Calculated properties

Sr3YRhO6 in R-3c was studied in r²SCAN, where its S11 + S12 at 0 K equals 4.51 1/TPa, its compliance coefficient S13 (0 K) equals -1.16 1/TPa and its compliance coefficient S33 (0 K) equals 4.41 1/TPa.
tetragonal GaCu2BS4 in I-4, tetragonal (T/K = 300) was studied in r²SCAN, where its ω at 50% κph accumulation equals 49 cm-1 and its ω at 90% κph accumulation equals 80 cm-1.
CdP4 in P21/c was studied in r²SCAN, where its largest phonon frequency in the Brillouin zone equals 486 cm-1, its average phonon frequency ⟨ω⟩ equals 253 cm-1, its first-moment Debye temperature equals 485 K, its widest gap in the phonon density of states equals 77 cm-1, its zero-point energy equals 47.0 meV per atom and its specific heat capacity at constant volume cV (T = 298 K) equals 0.454 J/(g K).
Within r²SCAN, orthorhombic Pd2MgCa2 in Immm, orthorhombic is found to have an rms displacement of Ca along the a axis at 298 K of 0.112 Å, a root mean square displacement (RMSD) of Ca along the crystallographic b axis at 298 K of 0.106 Å, a √⟨u_c²⟩ of Ca at 298 K of 0.101 Å, an rms displacement of Mg along the a axis at 298 K of 0.101 Å, a root mean square displacement (RMSD) of Mg along the crystallographic b axis at 298 K of 0.102 Å and a √⟨u_c²⟩ of Mg at 298 K of 0.122 Å.
Within r²SCAN, rhombohedral Al3LiCs2F12 in R-3m, rhombohedral (T/K = 300) is found to have a percentage ratio of third-order to harmonic forces under classical thermal sampling of 16, a 100 × τ_4ph⁻¹/τ_total⁻¹ for heat-carrying modes of 18 and a percentage contribution of tunneling to thermal conductivity of 26.
Within r2SCAN with spin–orbit coupling, monoclinic CdAg2SiTe2Se2 in C2, monoclinic (remark: The undoped crystal's own electrons and holes change the coefficient by 10 μV/K or more up to 10¹⁹ per cm³ at 900 K, and the second set's often at heavier doping and lower temperature too. Those values hang on the gap, and on giving electrons and holes the same relaxation time. r2SCAN usually makes a gap too narrow. HSE06 gives these bands a gap of 1.18 eV) is found to have an electrical conductivity per relaxation time σ/τ of the undoped material at 600 K of 0.0031 ×10¹⁸ per Ω m s and an electrical conductivity per relaxation time σ/τ of the undoped material at 900 K of 0.068 ×10¹⁸ per Ω m s.
Within r²SCAN, orthorhombic TaTi3C4 in Cmmm, orthorhombic is found to have an average on-site force constant of Ti of 256 N/m, an average on-site force constant of Ta of 324 N/m and an average on-site force constant of C of 258 N/m.
P-type conduction in hexagonal YBa3B9O18 in P6_3/m, hexagonal was studied in r2SCAN with spin–orbit coupling (remark: The holes are so heavy that they may hop rather than move in bands, which the calculation assumes), where its thermoelectric power (TEP) at 900 K with doping of 1e+18 per cubic centimetre equals 782 μV K⁻¹, its thermoelectric power (TEP) at 900 K with doping of 1e+19 per cubic centimetre equals 584 μV K⁻¹, its thermoelectric power (TEP) at 900 K with doping of 1e+20 per cubic centimetre equals 385 μV K⁻¹ and its thermoelectric power (TEP) at 900 K with doping of 1e+21 per cubic centimetre equals 184 μV K⁻¹.
tetragonal SnCrPdO6 in P4_2nm, tetragonal (T/K = 300) was studied in r²SCAN, where its ω at 50% κph accumulation equals 90 cm-1 and its ω at 90% κph accumulation equals 193 cm-1.
Within r²SCAN, monoclinic Ti4La2O11 in C2/c, monoclinic (T/K = 300) is found to have an ω at 50% κph accumulation of 52 cm-1 and an ω at 90% κph accumulation of 215 cm-1.
Within GGA-PBEsol, orthorhombic Ru2GdB2 in Fddd, orthorhombic is found to have an electrical resistivity along the a axis at 300 K of 110 μΩ-cm, a b-axis resistivity at 300 K of 41 μΩ-cm and an electrical resistivity along the c axis at 300 K of 45 μΩ-cm.
monoclinic Ba3P3N7 in P2/c, monoclinic was studied in r²SCAN (remark: without LO-TO splitting), where its highest phonon wavenumber at q = 0 (without LO–TO splitting) equals 1102 cm-1.